DFT results

2H-molybdenum disulfide in P6<sub>3</sub>/mmc, Se–O complex (SeS–OS), 2H, expt. lattice, 0 charge state by DFT-r2SCAN (remark: such values missed their lab check, which had only other elements) => initial-state Mo 3d binding-energy shift from the perfect crystal (one atom 1.7 Å from the defect's centre) 0.19 eV, initial-state S 2p binding-energy shift from the perfect crystal (mean over 2 atoms 2.7 Å from the defect's centre) -0.03 eV, initial-state Mo 3d binding-energy shift from the perfect crystal (one atom 2.7 Å from the defect's centre) 0.23 eV, initial-state Mo 3d binding-energy shift from the perfect crystal (one atom 2.8 Å from the defect's centre) -0.05 eV, initial-state S 2p binding-energy shift from the perfect crystal (one atom 3.3 Å from the defect's centre) 0.03 eV, initial-state S 2p binding-energy shift from the perfect crystal (one atom 3.4 Å from the defect's centre) -0.05 eV